Calculated properties

Ta2CrCo3 (space group R-3m) by r2SCAN + SOC => orbital moments (spins along a, Ta) -0.023 μB
Fe2Co (space group P-1) by r2SCAN + SOC => orbital moments (spins along [1 −0.40 0.27], Co) 0.074 μB, orbital moments (spins along [−0.14 1 0.63], Co) 0.075 μB
Fe13Co2 (space group C2/m, #12) by r2SCAN + SOC => orbital moments (spins along [1 0 −0.82], Co) 0.071 μB
Fe2MnSn (space group I4mm, #107) by r2SCAN + SOC => orbital moments (spins along c, Fe) 0.065 μB, orbital moments (spins along c, Mn) 0.025 μB, orbital moments (spins along a, Fe) 0.069 μB, orbital moments (spins along a, Mn) 0.019 μB
Ta2Mn3Ir (space group R-3m) by r2SCAN + SOC => orbital moments (spins along [0.50 1 −0.10], Mn) 0.026 μB
Mg2Al3CrS8 (space group R-3m, #166) by r2SCAN + SOC => orbital moments (spins along c, Cr) -0.016 μB, orbital moments (spins along a, Cr) -0.016 μB
NaTlMnBr6 (space group P312, #149) by r2SCAN + SOC => orbital moments (spins along [203], Mn) 0.014 μB, orbital moments (spins along [120], Mn) 0.015 μB
MoCoIr2 (space group Cmcm, #63) by r2SCAN + SOC => orbital moments (spins along a, Co) 0.043 μB, orbital moments (spins along a, Ir) 0.009 μB, orbital moments (spins along c, Ir) 0.004 μB
Co5Pt6Cu (space group Cmmm) by r2SCAN + SOC => orbital moments (spins along b, Cu) -0.006 μB, orbital moments (spins along c, Cu) 0.000 μB
La3MnIn3Ge2 (space group P-62m, #189) by r2SCAN + SOC => orbital moments (spins along c, La) -0.005 μB, orbital moments (spins along c, Mn) -0.006 μB, orbital moments (spins along a, Mn) 0.006 μB
Ca2MnIr4Si3 (space group P-4m2, #115) by r2SCAN + SOC => orbital moments (spins along a, Mn) 0.015 μB
MnCo3Ga4 (space group P4/mmm, #123) by r2SCAN + SOC => orbital moments (spins along c, Mn) 0.023 μB, orbital moments (spins along a, Mn) 0.011 μB